First-principles data

Within r2SCAN+U, NaEuPS₄ (P2₁/m, monoclinic) is found to have a Curie point of 1.6 K, a MFA critical temperature Tc of 3.3 K, an asymptotic Curie temperature of 3.3 K, a width of the magnon spectrum of 0.44 meV, a spin stiffness D of 0.38 meV Å² and an A_exch of 0.01 pJ/m.

the Zr-Fe-In compound Zr₃Fe₂In₃ (P6̄2m, hexagonal) was studied in r2SCAN meta-GGA, where its Curie point equals 573 K, its MFA critical temperature Tc equals 734 K, its asymptotic Curie temperature equals 734 K, its width of the magnon spectrum equals 435 meV, its spin stiffness D equals 1020 meV Å² and its A_exch equals 6.5 pJ/m.

MnCr2VO6 (P1) was studied in r2SCAN meta-GGA, where its Curie point equals 231 K, its MFA critical temperature Tc equals 342 K, its asymptotic Curie temperature equals -249 K and its width of the magnon spectrum equals 134 meV.

GaCr5S8 (Cm) was studied in r2SCAN meta-GGA, where its Curie point equals 83 K, its asymptotic Curie temperature equals -56 K, its spin stiffness D equals 139 meV Å² and its A_exch equals 0.65 pJ/m.

ScMgZrZn (P4mm) was studied in r2SCAN meta-GGA, where its Curie point equals 60 K, its MFA critical temperature Tc equals 81 K, its asymptotic Curie temperature equals 81 K and its width of the magnon spectrum equals 219 meV.

Within r2SCAN meta-GGA, the Hf-Fe-Al compound HfFe₂Al₅ (I4/mmm, tetragonal) is found to have a Curie point of 554 K, a MFA critical temperature Tc of 1260 K and a width of the magnon spectrum of 497 meV.

Nb2FeSi2 (Immm) was studied in r2SCAN meta-GGA, where its Curie point equals 369 K, its MFA critical temperature Tc equals 530 K, its asymptotic Curie temperature equals 530 K, its width of the magnon spectrum equals 333 meV, its spin stiffness D equals 910 meV Å² and its A_exch equals 9.3 pJ/m.

Within r2SCAN+U, Al₂VO₅ (aluminum vanadium oxide) (Cmcm, orthorhombic) is found to have a Curie point of 12 K, a MFA critical temperature Tc of 26 K, an asymptotic Curie temperature of 26 K, a width of the magnon spectrum of 27 meV, a spin stiffness D of 21 meV Å² and an A_exch of 0.10 pJ/m.

EuNi(OH)2Cl2 (P3m1) was studied in r2SCAN+U, where its Curie point equals 26 K, its MFA critical temperature Tc equals 49 K, its asymptotic Curie temperature equals 43 K, its width of the magnon spectrum equals 5.7 meV, its spin stiffness D equals 12 meV Å² and its A_exch equals 0.21 pJ/m.

Within r2SCAN meta-GGA, the V-Mn-Ru compound V₃Mn₂Ru (P4/mmm, tetragonal) (remark: may be wrong, to judge by measurements) is found to have a Curie point of 2260 K, a MFA critical temperature Tc of 3200 K, an asymptotic Curie temperature of -4730 K and a width of the magnon spectrum of 962 meV.

Within r2SCAN meta-GGA, Ni₃VTe₄ (nickel vanadium telluride) (P4̄3m, cubic) is found to have a Curie point of 211 K.

the V-Ni-Ga compound VNi₅Ga₄ (P4/mmm, tetragonal) was studied in r2SCAN meta-GGA, where its Curie point equals 131 K.

Within r2SCAN meta-GGA, the Cr-Mn-Ru compound Cr₂MnRu (P4mm, tetragonal) is found to have a Curie point of 1960 K, a MFA critical temperature Tc of 2840 K, an asymptotic Curie temperature of -2950 K, a width of the magnon spectrum of 767 meV, a spin stiffness D of 1620 meV Å² and an A_exch of 37 pJ/m.

Ba₂Cu₂FeO₆ (barium copper iron oxide) (C2/m, monoclinic) was studied in r2SCAN meta-GGA, where its Curie point equals 282 K, its MFA critical temperature Tc equals 350 K, its asymptotic Curie temperature equals 350 K, its width of the magnon spectrum equals 127 meV, its spin stiffness D equals 596 meV Å² and its A_exch equals 3.1 pJ/m.

the Ca-Ni-In compound CaNi₄In (F4̄3m, cubic) was studied in r2SCAN meta-GGA, where its Curie point equals 35 K, its MFA critical temperature Tc equals 61 K, its asymptotic Curie temperature equals 61 K and its width of the magnon spectrum equals 304 meV.

Within r2SCAN meta-GGA, the Nb-Cr-Ga compound Nb₆CrGa (Pm3̄, cubic) is found to have a Curie point of 841 K.

Within r2SCAN meta-GGA, Y₂Sc₂CSb₂ (I4/mmm, tetragonal) is found to have a Curie point of 131 K, a MFA critical temperature Tc of 170 K, an asymptotic Curie temperature of 170 K and a width of the magnon spectrum of 356 meV.

Within r2SCAN meta-GGA, KNi2S2 (I4/mmm) is found to have a Curie point of 396 K.

Zr5Ga2Al (I4/mcm) was studied in r2SCAN meta-GGA, where its Curie point equals 243 K, its MFA critical temperature Tc equals 403 K and its asymptotic Curie temperature equals 403 K.

Within r2SCAN meta-GGA, the Hf-Cu-Au compound HfCuAu (I4mm, tetragonal) is found to have a Curie point of 74 K.

Within r2SCAN meta-GGA, double perovskite Sr₂CeIrO₆ is found to have a Curie point of 59 K, a MFA critical temperature Tc of 80 K, an asymptotic Curie temperature of 80 K, a spin stiffness D of 190 meV Å² and an A_exch of 0.54 pJ/m.

InV₂O₅ (indium vanadium oxide) (Cmcm, orthorhombic) was studied in r2SCAN meta-GGA, where its Curie point equals 166 K, its spin stiffness D equals 115 meV Å² and its A_exch equals 1.4 pJ/m.

Within r2SCAN meta-GGA, Ba₂Cu₂O₅ (barium copper oxide) (Pbam, orthorhombic) is found to have a Curie point of 16 K, a spin stiffness D of 139 meV Å² and an A_exch of 0.14 pJ/m.

Within r2SCAN meta-GGA, the Sr-Y-Fe compound SrY₃Fe (Pm3̄m, cubic) is found to have a Curie point of 173 K, a MFA critical temperature Tc of 213 K, an asymptotic Curie temperature of 213 K and a width of the magnon spectrum of 111 meV.